First-principles data

In2ZnLa [Cmcm, no. 63] by r2SCAN -> Vzz at the La nucleus 2.54 ×10²¹ V/m², EFG asymmetry (La) 0.35, magnitude of e²qQ/h at the La site 12.7 MHz, highest nuclear quadrupole resonance frequency of lanthanum 2.68 MHz, Vzz at the Zn nucleus -1.11 ×10²¹ V/m², EFG asymmetry (Zn) 0.86
AgP4N7 [Pmn21, no. 31] by r2SCAN -> 4d-projected electron count per Ag site in the occupied bands 10, normalized first moment of the occupied Ag 4d projected density of states about the VBM -1.47 eV, 3p-projected electron count per P site in the occupied bands 1.5, normalized first moment of the occupied P 3p projected density of states about the VBM -7.24 eV, 2p-projected electron count per N site in the occupied bands 4.3, normalized first moment of the occupied N 2p projected density of states about the VBM -4.02 eV
IrNi2 [Cm, no. 8] by r2SCAN -> mean net atomic charge of Ni from Bader analysis 0.19 e, mean net atomic charge of Ir from Bader analysis -0.37 e
Cr2Rh9Pd [P4/mmm] by r²SCAN + SOC -> magnetic anisotropy constant K 0.32 MJ/m³, magnetocrystalline energy 0.16 meV per magnetic atom, total spin magnetisation (μ₀M_spin) 0.16 T